| compound | symmetry | system | method | remark | surface energy [J m-2] |
|---|---|---|---|---|---|
| In2Ag2GeO6 | #12 | (110) face, 9.4 Å thick film | r²SCAN | - | 1.10 |
| strontium manganese silicide (SrMnSi) | #129 | (100) face, 3.9 Å thick film | r²SCAN | doubtful: it includes the strain energy of another functional's geometry | 1.10 |
| SrPtGa3 intermetallic | #63 | (100) face, 9.4 Å thick film | MACE-MPA-0 (machine-learned potential) | - | 0.93 |
| Sr2SiO4 (strontium orthosilicate) | #70 | (001) face, 12.9 Å thick film | PBEsol | - | 0.74 |
| palladium nickel antimonide (Pd2NiSb6) | #162 | (11-20) face, 13.2 Å thick film | MACE-MPA-0 (machine-learned potential) | - | 0.60 |
| YPtAg2 intermetallic | #139 | (100) face, 6.0 Å thick film | PET-OMAD-S (machine-learned potential) | - | 1.57 |
| Ta2Mo intermetallic | #139 | (110) face, 9.1 Å thick film | HSE06 | doubtful: it includes the strain energy of another functional's geometry | 2.75 |
| PdRb2Cl3I | #38 | (110) face, 4.1 Å thick film | r2SCAN+rVV10 | - | 0.21 |
| CsCl-type AuSc | - | (110) face, 19.0 Å thick film | r2SCAN+SOC | doubtful: it includes the strain energy of another functional's geometry | 1.23 |
| TbTl3 intermetallic | #221 | (111) face, 5.4 Å thick film | PET-OMat-S (machine-learned potential) | not the ground state | 0.55 |
| lanthanum gallium aluminum germanide (La2GaAl2Ge) | #187 | (11-20) face, 4.3 Å thick film | r²SCAN | - | 1.21 |
| Si7C | #121 | (100) face, 12.9 Å thick film | r2SCAN+rVV10 | - | 2.01 |
| Pt8Ag intermetallic | #139 | (100) face, 5.0 Å thick film | EAM (force field) | - | 2.32 |
| Y3Au2Zn | P4/mmm | (110) surface, 12.6 Å film | r²SCAN | - | 1.10 |
| cadmium zinc oxide (CdZn2O3) | #139 | (110) face, 4.5 Å thick film | PBEsol | - | 0.58 |
| WCr intermetallic | #221 | (110) face, 8.5 Å thick film | PBEsol | - | 3.54 |